Computed values

[r2SCAN+rVV10] non-crystalline SiO2 bearing 4.1 fluorine atoms per nm², etch step (*O)2SiF2 + HF(g) + NH3(g) → (*O)SiF3 + *OH + NH3(g) (HF breaking the Si-O back bond, with NH3 as the proton's relay; once the site has reacted with 1 HF), at the Si that starts bonded to F at 1.56, F at 1.57, O at 1.60 and O at 1.60 Å, whose 1.60 Å bond breaks, 1.45 nm² cell (remark: one patch of a glass that a learned potential made; one site of one small amorphous model; the surface is metastable, as it has a lower form): zero-point correction to the activation barrier (from an intermediate) = -0.12 eV, zero-point correction to the transition-state energy (relative to the separated reactants) = 0.17 eV, zero-point correction to the co-adsorption energy of both molecules before reaction = 0.15 eV, zero-point correction to the reaction energy (from the separated reactants to the separated products) = 0.10 eV